formula & symmetry & system & method & remark & result \\
\hline
YZrCo7 & R-3m & - & r2SCAN meta-GGA & - & net spin moment 1.12 μ_B/atom \\
BiCuO2 & P21/m & - & rev-vdW-DF2 & - & E_form -0.99 eV/atom \\
Tb3Ni6Al2 & Im-3m & - & r2SCAN meta-GGA & 4f moments left out & net spin moment 0.00 μ_B/atom \\
Sr3HfSn12O16 & P1 & - & HSE06 hybrid DFT & - & calculated E_g^dir 0.76 eV \\
PrIn2Bi & P4/mmm & (110) surface & r2SCAN meta-GGA & - & surface energy 0.59 J/m^2 \\
Mn2Al2As (2 0 1) surface & C2/m & - & r2SCAN meta-GGA & - & WF 4.10 eV \\
TbY2Ni & Pnma & - & r2SCAN meta-GGA & - & theoretical density 6.19 g cm⁻³; E_compound − E_competing phases 2 meV atom⁻¹; total density of states (TDOS) at E_F 0.94 per eV per atom \\
WGa31Sb8As24 & Cm & - & r2SCAN+rVV10 & - & E_form -0.29 eV/atom \\
Nb3Au2 & I4/mmm & - & r2SCAN+rVV10 & - & bulk modulus B_0 194 GPa \\
ilmenite-type ZnSnO3 & R-3 & neutral oxygen vacancy & r2SCAN with the RPA's correction & - & RPA-corrected oxygen vacancy formation energy 4.40 eV \\
PdSc4O8 & Cmmm & - & r2SCAN+U+rVV10 & - & average volume per atom 10.8 A^3/atom \\
AgAl5S8 & F-43m & - & DD-r2SCANH with spin-orbit coupling & - & calculated VBM–CBM gap 2.93 eV \\
La3AlO & Pm-3m & - & r2SCAN+rVV10 & - & pressure coefficient of the highest zone-center phonon frequency 9.70 cm⁻¹ per GPa; Grüneisen constant of the highest-wavenumber vibration at the Brillouin zone centre 1.95; minimum Grüneisen parameter of zone-center modes above 50 cm⁻¹ 0.05; bulk modulus from hydrostatic compression 73 GPa; maximum phonon frequency ω_max at the Gamma point (no NAC) 361 cm⁻¹ \\
Ti9In3O2 & C2/m & - & r2SCAN meta-GGA & - & E_form -0.97 eV/atom \\
BaMg2(PO4)2 & I41/acd & - & r2SCAN+U & - & modulus of rigidity (G) 65 GPa; modulus of elasticity in tension 163 GPa \\
TlMgF3 & Pm-3m & - & HSE06 hybrid DFT & - & average volume per atom 13.9 A^3/atom \\